Calculated properties

## amorphous InGaZnO4 generated with a cooling rate of 270 K/ps, O atom (bonded to 1 In and 2 Ga; to 2 In and 1 Ga without the defect; 2.48 Å from the defect) at an O vacancy holding two H (charge +2; as one H on metal and a hydroxyl; the missing O was bonded to 1 In, 1 Ga and 2 Zn; nearest metals Ga at 1.8 Å, Zn at 2.1 Å, In at 2.3 Å, Zn at 2.5 Å and Zn at 3.3 Å)
r²SCAN results
remark: such values missed their lab check; a learned potential made the glass
electric quadrupole coupling constant C_Q of the O-17 nucleus: 4.65 MHz
asymmetry η_Q of the quadrupole coupling tensor: 0.77